Q: What does DFT-r2SCAN give for VFe5Al2 (I4/mmm)?
A: The small-sphere absorption in water over the 400–700 nm range is 11 μm²/μm³ and the small-sphere absorption in water over the 700–1350 nm range is 5.2 μm²/μm³.

Task: estimate the DFT-r2SCAN result for Ba8Au2In3 (Cmmm).
Answer: small-sphere absorption in water over the 400–700 nm range 33 μm²/μm³ and small-sphere absorption in water over the 700–1350 nm range 8.5 μm²/μm³

Q: What does DFT-r2SCAN give for Ca2Ni3PtP4 (P-4m2)?
A: The small-sphere absorption in water over the 400–700 nm range is 24 μm²/μm³ and the small-sphere absorption in water over the 700–1350 nm range is 6.0 μm²/μm³.

Q: What does DFT-r2SCAN give for Zn$_9$Au$_4$La (I4/mcm, #140)?
A: The small-sphere absorption in water over the 400–700 nm range is 15 μm²/μm³ and the small-sphere absorption in water over the 700–1350 nm range is 4.1 μm²/μm³.

Q: What does DFT-r2SCAN give for IrSr$_2$Si$_3$ (Fmmm, #69)?
A: The small-sphere absorption in water over the 400–700 nm range is 18 μm²/μm³ and the small-sphere absorption in water over the 700–1350 nm range is 4.7 μm²/μm³.

Task: estimate the DFT-r2SCAN result for Zn$_4$MgCa$_2$Si$_3$ (P-4m2, #115).
Answer: small-sphere absorption in water over the 400–700 nm range 9.7 μm²/μm³ and small-sphere absorption in water over the 700–1350 nm range 6.3 μm²/μm³

Task: estimate the DFT-r2SCAN result for NiVP$_2$ (Pnma, #62).
Answer: small-sphere absorption in water over the 400–700 nm range 11 μm²/μm³ and small-sphere absorption in water over the 700–1350 nm range 4.8 μm²/μm³

Q: What does DFT-r2SCAN give for AuRh$_2$Mg$_3$ (P4/mmm, #123)?
A: The small-sphere absorption in water over the 400–700 nm range is 21 μm²/μm³ and the small-sphere absorption in water over the 700–1350 nm range is 4.2 μm²/μm³.